With PBEsol+D3(BJ), we obtain for v_Ga× (10-fold site) in SrAg3Ga9 (No. 2) (26-atom supercell) an electronic density of states near the Fermi level (within about 0.4 eV) of 0.324 states/eV per atom. Calculations on MgAlGaSe2Te2 (No. 5) with PBEsol yield a bulk modulus B_0 of 33 GPa. With HSE12, we obtain for As_Si in Sc2SiTe (No. 166) (site fraction 1/7) an electronic density of states near the Fermi level (within about 0.4 eV) of 0.131 states/eV per atom. Calculations on the V4W3Mn(1 1 0) surface (No. 123) (8.5-Å-thick slab) with PET-OMat-S (machine-learned potential) yield a surface formation energy of 2.81 J m-2. With TM, we obtain for the (001) surface of Pt (Fm-3m) (9.8 Å film) a WF of 5.67 eV. In the lab, Pt (Fm-3m) shows a work function of 5.36 eV (average value). Calculations on a (001) film of MgY2Se3 (about 9 Å thick (on the ordered crystal's own axes), with Sc for the outermost Y) with HISS yield a computed electronic band gap of 0.00 eV. With vdW-DF, we obtain for a 2D form of CrSCl (No. 59) (1 monolayer) a net magnetic moment μ of 1.00 μB per atom. With PBEsol, we obtain for Rb2HgGeSe4 (No. 82) (remark: without LO-TO splitting) a highest optical phonon frequency at Γ of 265 1/cm. Calculations on v_Ge× in La2Cu3Ge (No. 69) (36-atom supercell) with r2SCAN yield an electronic density of states near the Fermi level (within about 0.4 eV) of 0.641 states/eV per atom. With r2SCAN+D3(BJ), we obtain for a neutral Ge vacancy (site 1 of 6) in Sn5Ge6Si5 (P3m1) (64-atom cell, from the pure elements) a formation energy of 3.28 eV. Calculations on SrAu2Ga2Sn (No. 164) with PBEsol yield a lowest zone-center optical phonon frequency (negative if imaginary) of 36.52 1/cm. With HSE06, we obtain for Sb_Nb in cubic double perovskite Sr2AlNbO6 (site fraction 1/4) a computed largest energy gap near the Fermi level of 4.584 eV and a computed E_LUMO − E_HOMO of 4.584 eV. With r2SCAN, we obtain for a neutral Sn-on-S antisite (next to 1 Pb and 5 Sn) in PbSn4S5 (I4) (30-atom cell) a mean radial displacement of the defect's first coordination shell (positive outward) of 0.040 Å. Calculations on Cd_Pd in Y3Pd2Al7 (No. 166) (site fraction 1/8) with r2SCAN+SOC yield an electronic density of states near the Fermi level (within about 0.4 eV) of 0.434 states/eV per atom. With vdW-DF-cx, we obtain for Zr substituting for V (next to 4 Al, 1 Mn and 9 V) in V4MnAl (P4/mmm) (1 in 16) (remark: doubtful: it includes the strain energy of another functional's geometry) an energy of substitution of 0.45 eV. With MS1, we obtain for the (11-20) surface of GaAl3As2Sb2 (P3m1) (10.4 Å film) an ionization potential (IP) of 5.14 eV. With MEAM (force field), we obtain for the MnFe2Ni3(1 0 0) surface (No. 12) (3.7-Å-thick slab) a surface formation energy of 2.06 J m-2. With r2SCAN, we obtain for the (100) surface of HfFeNiSi2 (I-4m2) (7.4 Å film) (remark: doubtful) a surface formation energy of 2.36 J m-2. Calculations on Sn_Mn in MnAl (No. 221) (site fraction 1/16) with r2SCAN (remark: doubtful) yield a total magnetization of the cell of 47.81 Bohr magnetons. Calculations on Bi_Te× (6-fold site) in Bi10Te3 (No. 166) (52-atom supercell) with r2SCAN+D3(BJ) yield an electronic density of states near the Fermi level (within about 0.4 eV) of 0.163 states/eV per atom. With r2SCAN, we obtain for V5W3Pd4 (I4mm) a mean atomic volume of 14.5 Å³ per atom. With r2SCAN+D3(BJ), we obtain for Nb_Si in CdI2-type SiS2 (4.17% Nb-doped) (remark: doubtful: the cells may differ in a second way, such as a distortion that only some of them made, so their differences needn't come from the stated change) a computed largest energy gap near the Fermi level of 1.139 eV and a computed E_LUMO − E_HOMO of 0.000 eV. With r2SCAN, we obtain for Pt_Ag× (next to 8 Ag and 4 Pt) in Pt7Ag5 (No. 10) (in the platinum-rich limit, using a cell of 24 atoms) a formation energy of 0.19 eV. Calculations on the U2Fe2Sn(1 0 0) surface (No. 127) (10.8-Å-thick slab) with r2SCAN yield an electronic density of states near the Fermi level (within about 0.2 eV) of 1.295 states/eV per atom. Calculations on v_Sc× in Y5ScAl4 (No. 123) (40-atom supercell) with rev-vdW-DF2 yield an electronic density of states near the Fermi level (within about 0.4 eV) of 0.777 states/eV per atom. Calculations on RaTe (No. 225) with HSE06 yield a computed electronic band gap of 2.57 eV. With PET-OMat-S (machine-learned potential), we obtain for ordered Ca2Zn0.75Cd0.25Si (No. 221) a bulk modulus B_0 of 38 GPa. Calculations on the Y2CuGa(1 1 0) surface (No. 123) (12.1-Å-thick slab) with r2SCAN yield a nearest-neighbor distance averaged over all atoms of 2.918 Å, a distance between the top and bottom atomic planes of the slab of 9.891 Å and a min. internuclear distance of 2.785 Å. With WC, we obtain for the ordered Ba2As0.5P0.5(1 0 1) surface (No. 123) (13.2-Å-thick slab) an electronic density of states near the Fermi level (within about 0.2 eV) of 0.806 states/eV per atom. With HSE06, we obtain for the Sc4Ir2Rh(0001) surface (No. 166) (14.6-Å-thick slab) an electronic density of states near the Fermi level (within about 0.2 eV) of 0.522 states/eV per atom. With r2SCAN, we obtain for Pd_Ta in Ta2GaC MAX phase (site fraction 1/16) a lattice parameter a of 3.111 Å, a unit-cell parameter c of 13.54 Å, an average bond length at the dopant site (3 nearest neighbors) of 2.440 Å and a ΔV/V (per-atom volumes) of 0.130 %. With HSE06, we obtain for a neutral F interstitial in CuF3 (Im-3) (32-atom cell) (remark: doubtful: the cells may be in different spin or electronic states, so their differences needn't come from the stated change) an electronic density of states near the Fermi level (within about 0.4 eV) of 0.272 states/eV per atom.